Simulation summary

compound  symmetry  case  functional  remark  result
TlSe-type InGaTe₂  -  Fe replacing Ga (Fe_Ga), substitution level 1/8  optPBE-vdW  doubtful: the moment doesn't fit the electron count, so bands are partly filled on this k-mesh  total spin moment per cell 4.781 μ_B; largest local magnetic moment (spin contribution) 3.314 μ_B
y-Y₂Si₂O₇  -  H replacing O (H_O) (site 5 of 5), substitution level 1/28  r²SCAN  -  total spin moment per cell 1 μ_B; largest local magnetic moment (spin contribution) 0.094 μ_B
SiCl₂  Pnma  neutral Si-on-Cl antisite defect (Si_Cl) (site 1 of 2), 24-atom host supercell  LAK  -  total spin moment per cell 1 μ_B; largest local magnetic moment (spin contribution) 0.272 μ_B
MgCdZn₆S₈  P4̄2m  Bi replacing Zn (Bi_Zn) (site 1 of 3), substitution level 1/12  mTASK  -  total spin moment per cell 0.998 μ_B; largest local magnetic moment (spin contribution) 0.388 μ_B
Ag₂AlBSe₄  I4̄  Br replacing Se (Br_Se), substitution level 1/16  r²SCAN  -  total spin moment per cell 1 μ_B; largest local magnetic moment (spin contribution) 0.261 μ_B
Föppl-structure LiO  -  Co replacing Li (Co_Li) (site 1 of 2), substitution level 1/36  EV93  -  total spin moment per cell 2 μ_B; largest local magnetic moment (spin contribution) 1.903 μ_B
ScTaO₄  P2₁  N replacing O (N_O) (site 4 of 4), 12.5% N substitution  rSCAN  -  total spin moment per cell 1 μ_B; largest local magnetic moment (spin contribution) 0.623 μ_B
Li₂CoGeS₄  Pc  Te replacing S (Te_S) (site 1 of 4), substitution level 1/16  r²SCAN  -  total spin moment per cell 12 μ_B; largest local magnetic moment (spin contribution) 2.414 μ_B
beta-BeO  -  As replacing Be (As_Be), substitution level 1/16  MGGAC  -  total spin moment per cell 0.999 μ_B; largest local magnetic moment (spin contribution) 0.428 μ_B
Ag₃VS₃Se  R3m  neutral interstitial Ag (Agᵢ), 32-atom host supercell  r²SCAN  -  total spin moment per cell 1 μ_B; largest local magnetic moment (spin contribution) 0.613 μ_B
Rb₂MgCl₂I₂  I4/mmm  Se replacing I (Se_I), substitution level 1/10  r2SCAN+D3(BJ)  -  total spin moment per cell 1 μ_B; largest local magnetic moment (spin contribution) 0.620 μ_B
MgTiNb2O8  C2  neutral Nb vacancy (4-fold site), 24-atom cell  PBEsol+U+SOC  -  total spin moment per cell 5 μ_B; largest local magnetic moment (spin contribution) 0.973 μ_B; maximum absolute local orbital moment 0.003 μ_B
FrMnSb  P4/nmm  neutral Mn vacancy defect (Vac_Mn), 24-atom host supercell  GGA-PBEsol  -  total spin moment per cell 3.079 μ_B; largest local magnetic moment (spin contribution) 3.794 μ_B
Cs3Li3As2  R-3m  Sn substituting for As, 1 in 8  r²SCAN  -  total spin moment per cell 1 μ_B; largest local magnetic moment (spin contribution) 0.189 μ_B
CdS  R3m  P substituting for S (site 3 of 3), 1 in 12  r2SCAN+D3(BJ)-ATM  doubtful: the moment doesn't fit the electron count, so bands are partly filled on this k-mesh  total spin moment per cell 0.818 μ_B; largest local magnetic moment (spin contribution) 0.303 μ_B
ZrS₃  P2₁/m  vanadium replacing Zr, substitution level 1/8  HSE06+D3(BJ)  -  total spin moment per cell 1 μ_B; largest local magnetic moment (spin contribution) 1.271 μ_B